r2SCAN+rVV10 run on Y4As2TeSe in P2/m, #10 finished: elastic constant C46 = 23.3 GPa
r²SCAN run on SrRaP6 in Cm, #8 finished: effective mass of holes in the b direction = 0.20 m_e, mh* (2° from a) = 0.39 m_e, hole effective mass at 2° from the normal to the ab plane = 15 m_e
r²SCAN run on NaLi2PO4 in Pnma finished: me* along b = 0.55 m_e, effective mass of electrons along the crystallographic c axis = 0.59 m_e, electron effective mass along the a axis = 0.60 m_e
r²SCAN run on AgPd2V in P4/mmm, #123 (remark: metallic, and in good metals electrons carry most of the heat) finished: electronic thermal conductivity at room temperature from the Wiedemann–Franz law (PBEsol) = 36 W/m·K, ratio of bulk modulus to shear modulus = 2.78, P-wave velocity VP = 4.61 km/s, transverse speed of sound = 2.27 km/s, mean acoustic wave velocity = 2.55 km/s, Debye temperature TD = 306 K, minimum lattice contribution to the thermal conductivity = 0.83 W/m·K